First-principles data

| Crystal | Symmetry | System | Method | Result |
|---|---|---|---|---|
| Sr2CoO4 | I4/mmm | - | r²SCAN | shear modulus 68 GPa; Young's modulus 174 GPa |
| (11-21)-oriented Zr3Cu4Ge2 surface | P-62m | - | r²SCAN | surface energy 1.8 J/m2 |
| Ba7Sr8Mg(O2)16 | P1 | - | r²SCAN | volume 16 Å³/atom |
| Zr2Fe3Al | P63/mmc | (10-11) surface | r²SCAN | work function 3.5 eV |
| ZrTi4N6 | Cmcm | - | r²SCAN | calculated band gap 0.0 eV |
| Sr5La5CuNi4O20 | P1 | - | r2SCAN+U | density 6.37 g/cm³; energy above competing phases 2 meV/atom; states at Fermi level 0.02 per eV per atom |
| CsSmSe2 | R-3m | - | r2SCAN+rVV10 | volume 33 Å³/atom |
| Ni7PdSi8 | P-1 | - | r²SCAN | elongation of the equilibrium shape 1.11; flatness of the equilibrium shape 1.05; mean surface energy of the equilibrium shape 1.73 J/m²; formation energy of a 5 nm particle -0.295 eV per atom; sphericity of the equilibrium shape 0.95 |
| Sc7Ni2Te2 | Imm2 | - | r²SCAN | energy of formation -0.7 eV/atom |
| NbIrTe5 | Cmcm | - | r2SCAN+rVV10 | barrier to sliding 3.34 meV/Å²; barrier to sliding, at the harder gap if there are two 3.34 meV/Å² |
| magnesium zirconate (MgZrO3) | R3c | (11-20) facet | r2SCAN+rVV10 | semilocal electron affinity 2.15 eV; semilocal ionisation energy 7.46 eV |
| Pb4ZnTiNb2O12 | Pm | - | r²SCAN | calculated band gap 1.6 eV |